{"compound": "Li2MnO3 (lithium manganese oxide)", "space_group": "#36", "method": "r²SCAN+U", "density [g/cm^3]": 3.91, "energy relative to competing phases [meV/atom]": 31, "experiment": "Li2MnO3 (monoclinic C/2m, C2/m): density = 3.868 g/cm³ (powder, pycnometry)"}
{"compound": "La3RuIn intermetallic", "space_group": "#221", "method": "DFT (r2SCAN)", "density [g/cm^3]": 6.46, "cohesion energy [eV atom⁻¹]": 4.52, "electronic density of states at the Fermi level N(EF) [per eV per atom]": 0.88}
{"compound": "RbAgF3 (rubidium silver fluoride)", "space_group": "#140", "system": "bands: r2scan, kelvin: 600", "method": "r²SCAN+DMFT on the frontier bands at 600 K, paramagnetic", "paramagnetic gap from DMFT on the frontier bands [eV]": 2.0, "long-lived local moment along one axis from paramagnetic DMFT on the frontier bands [μB]": 1, "instantaneous on-site magnetic moment along a single axis from dynamical mean-field theory applied to the frontier bands [μB]": 1}
{"compound": "SrCoOSe", "space_group": "#160", "method": "hybrid DFT (HSE06)", "theoretical Eg (direct) [eV]": 3.01}
{"compound": "KGa3O5 (potassium gallium oxide)", "space_group": "#155", "method": "the learned potential PET-MAD, at its own relaxed structure and not DFT's", "MLIP-relaxed volume [A^3/atom]": 11.21, "MLIP formation energy of the MLIP-relaxed structure [eV atom⁻¹]": -2.059, "energy above hull (E_hull) from relaxation with only a machine learning interatomic potential [meV/atom]": 16}
{"compound": "NbVB2O6", "space_group": "#148", "method": "the learned potential PET-OMATPES, at its own relaxed structure and not DFT's", "equilibrium volume predicted by a machine-learned interatomic potential [A^3/atom]": 9.83, "formation energy ΔEf with structures relaxed and evaluated by a machine-learned interatomic potential [eV atom⁻¹]": -2.509, "formation energy with respect to competing phases, with relaxations and energies from the same ML interatomic potential [meV/atom]": 31}
{"compound": "SmCoBi intermetallic", "space_group": "#216", "method": "DFT (r2SCAN)", "V/N [A^3/atom]": 23.9}
{"compound": "Rh2HfSn intermetallic", "space_group": "#225", "method": "DFT (r2SCAN)", "E_form [eV atom⁻¹]": -0.80}
{"compound": "Tl2(OH)Cl", "space_group": "#11", "method": "hybrid DFT (HSE06)", "theoretical Eg (direct) [eV]": 2.94}
{"compound": "Na2ZnSiTe4", "space_group": "#125", "method": "HSEsol", "theoretical E_gap [eV]": 1.13}
{"compound": "Ti3Ni4Be5 intermetallic", "space_group": "#12", "method": "DFT (r2SCAN)", "E_form [eV atom⁻¹]": -0.37}
{"compound": "V2MoRuP4 (vanadium molybdenum ruthenium phosphide)", "space_group": "#7", "method": "DFT (r2SCAN)", "theoretical E_gap [eV]": 0.00}
{"compound": "YbLuCuSe3 (ytterbium lutetium copper selenide)", "space_group": "#63", "method": "r²SCAN+rVV10", "E_form [eV atom⁻¹]": -1.68}
{"compound": "Li2MgZrO4", "space_group": "I-4m2", "method": "r²SCAN+rVV10", "E_form [eV atom⁻¹]": -2.99}
{"compound": "LuIr3", "space_group": "P63/mmc", "method": "DFT-PBE", "magnetic moment per atom [μ_B/atom]": 0.00}
{"compound": "La5B2N6", "space_group": "#12", "method": "DFT-PBE", "E_form [eV atom⁻¹]": -1.31}
{"compound": "LiLaGe", "space_group": "P-62m", "method": "DFT (r2SCAN)", "shear modulus [GPa]": 35, "modulus of elasticity in tension [GPa]": 86}
{"compound": "MnVF6 (manganese vanadium fluoride)", "space_group": "#102", "method": "r²SCAN+U", "maximum spin polarization of the current over all directions [%]": 0.0, "max. AM spin splitting [eV]": 0.00, "mean altermagnetic spin-splitting energy ⟨ΔE⟩ [eV]": 0.000, "energy by which the lowest altermagnetic ordering is favored over its best non-AM competitor [meV per magnetic atom]": -3.7}
{"compound": "ZnBe2MoN4 (zinc beryllium molybdenum nitride)", "space_group": "#82", "method": "r²SCANh", "V/N [A^3/atom]": 9.8}
{"compound": "ZrTeI", "space_group": "R-3m", "method": "r²SCAN+rVV10", "magnetic moment per atom [μ_B/atom]": 0.07}
{"compound": "Ag2HgGeSe4", "space_group": "#31", "method": "r²SCAN+rVV10", "theoretical E_gap [eV]": 0.00}
{"compound": "manganese orthosilicate", "space_group": "#74", "method": "r²SCAN+U", "E_form [eV atom⁻¹]": -2.49, "experiment": "Mn2SiO4 (tephroite, Pnma): formation enthalpy = -1678.5 kJ/mol (298 K)"}
{"compound": "KReBr4Cl2", "space_group": "C2/c", "method": "DFT (r2SCAN)", "largest atomic magnetic moment [μB]": 1.33, "magnetic polarization J [T]": 0.10, "magnitude of the spin polarisation of the Fermi-level density of states [%]": 100, "energetic preference for ferromagnetism over the lowest-lying alternative ordering [meV per magnetic atom]": 3}
{"compound": "BiGeTaO6", "space_group": "#7", "method": "r²SCAN+rVV10", "magnetic moment per atom [μ_B/atom]": 0.00}